Relaxed structures from a DFT study of the recoil ejection of Mo from the surface of a monolayer of MoS2, then modified (S replaced by O: 8.6 per nm²)

They can include metastable forms, forms that only their symmetry keeps from distorting, and reference structures, such as a clean host or a free molecule. Many lattices were held, and may come from another functional. Learned potentials proposed many of the starting structures, and made any amorphous part.

A slab (16 Mo, 12 O and 20 S atoms), relaxed in r2SCAN:
48
Lattice="12.6927 0 0 -6.3464 10.9922 0 0 0 17.1" pbc="T T F"
S 1.573 0.915 1.961
S 4.758 0.905 1.97
S 11.113 0.922 1.979
S -0.009 3.656 1.961
S 6.355 3.667 1.988
S 9.532 3.677 1.98
S -1.587 6.405 1.963
S 1.574 6.418 1.971
S 4.766 6.421 1.988
S -0.02 9.15 1.969
S -3.181 9.165 1.962
S 6.363 9.166 1.979
S 7.941 0.925 2.116
S 3.166 3.663 2.094
S 7.942 6.419 2.101
S 3.183 9.165 2.116
Mo 0.001 1.834 3.537
Mo -1.579 4.582 3.537
Mo -0.019 7.318 3.534
Mo -4.755 10.085 3.536
Mo -1.607 10.068 3.534
Mo 3.154 1.748 3.573
Mo 6.28 1.867 3.588
Mo 9.603 1.883 3.591
Mo 7.952 4.523 3.592
Mo 1.504 4.609 3.573
Mo 4.82 4.616 3.584
Mo 3.169 7.255 3.588
Mo -3.107 7.368 3.58
Mo 6.306 7.376 3.591
Mo 1.514 10.036 3.633
Mo 4.845 10.125 3.592
O 1.566 0.869 4.656
O 4.713 0.862 4.663
O 11.196 0.97 4.683
O -0.052 3.671 4.657
O 6.345 3.67 4.685
O 9.591 3.674 4.681
O -1.536 6.421 4.657
O 1.516 6.401 4.663
O 4.763 6.41 4.685
O -0.085 9.113 4.662
O -3.143 9.202 4.656
O 6.391 9.22 4.681
S 3.154 3.654 5.146
S 7.907 0.967 5.17
S 7.953 6.425 5.163
S 3.203 9.115 5.17
